Computed values

Q: What does DFT-r2SCAN give for Ti₃Co₂ (P4/mmm)?
A: The modulus of rigidity is 78 GPa and the Young's modulus is 199 GPa.

Task: estimate the DFT-HSE06 result for FeAl₂₄B₇N₃₂ (P1).
Answer: calculated band-gap energy 2.6 eV

Task: estimate the the study of adsorption in HSE06 (starting from r2SCAN's structures) result for the (101̄0) surface plane of hexagonal FeInO₃.
Answer: E_ads of H₂O (HSE06) -0.68 eV, E_ads of NH₃ (HSE06) -1.12 eV and HSE06 adsorption energy difference (H₂O minus NH₃) 0.44 eV

Q: What does DFT-r2SCAN give for IrPt₇ (Fm3̄m)?
A: The average volume per atom is 15 Å³/atom.

Task: estimate the DFT-r2SCAN result for Mg4PdGa3 (Pmm2).
Answer: average volume per atom 18 Å³/atom

Q: What does r2SCAN+rVV10 give for In3GaO6 (R-3)?
A: The compression modulus is 182 GPa.

Q: What does a fit to the RPA's screening (on r2SCAN's bands) give for ordered Mg₀.₄Cd₀.₂Zn₀.₄S (I4̄m2)?
A: The reciprocal screening length is 1.23 Å⁻¹.

Task: estimate the r2SCAN+U result for bismuth nickel manganese oxide (P2₁/c).
Answer: E_f -1.5 eV atom⁻¹

Task: estimate the DFT-r2SCAN result for BaSi2O5 (Cmce).
Answer: magnetization M 0.0 μB per atom

Q: What does r2SCAN+rVV10 give for TbCrTeO₆ (P3̄1c)?
A: The mass per unit volume is 6.55 g/cm^3 and the energy relative to the most stable decomposition products is -5 meV/atom.

Task: estimate the DFT-r2SCAN result for MgAl2Se2S2 (R-3m).
Answer: average volume per atom 23 Å³/atom

Q: What does DFT-r2SCAN give for NbNiOs (Amm2)?
A: The magnetization M is 0.0 μB per atom.